ωB97M-V//r2SCAN+rVV10 gives bis(ethylcyclopentadienyl)ruthenium adsorbed on a full inhibitor layer of trimethoxy(propyl)silane (bound by Si(nPr)(OMe)3 + H* → SiC5H13O2* + CH4O; 2.8 per nm²) on amorphous SiO2 with 4.1 OH/nm² (surface cell area 1.45 nm²) (remark: not checked against measurements; one patch of a glass that a learned potential made; the slab has a lower form) a molecular adsorption energy, E(surface + molecule) − E(surface) − E(molecule) of -0.73 eV.
optB88-vdW//r2SCAN+rVV10 gives MoCl5 adsorbed on a full inhibitor layer of CF3COOH (bound by CF3COOH → C2OF3* + O* + ½ H2; 3.4 per nm²), less one molecule per cell, on clean (110) surface of tungsten (surface cell area 1.48 nm²) (remark: not checked against measurements) a molecular adsorption energy, E(surface + molecule) − E(surface) − E(molecule) of -2.21 eV.
optB88-vdW//r2SCAN+rVV10 predicts that tetraisopropoxohafnium adsorbed on β-Si3N4(0001) surface terminated with 6.0 OH nm⁻² and 6.0 NH nm⁻² (surface cell area 1.50 nm²) (remark: not checked against measurements; the slab has a lower form) has a molecular adsorption energy, E(surface + molecule) − E(surface) − E(molecule) of -1.86 eV.
rev-vdW-DF2//r2SCAN+rVV10 predicts that (cyclopentadienyl)tris(dimethylamido)hafnium adsorbed on a full inhibitor layer of aniline (bound by aniline → C6H6N* + ½ H2; 1.9 per nm²), less one molecule per cell, on bare Ru(0001) (1.57 nm² cell) (remark: not checked against measurements) has a molecular adsorption energy, E(surface + molecule) − E(surface) − E(molecule) of -1.83 eV.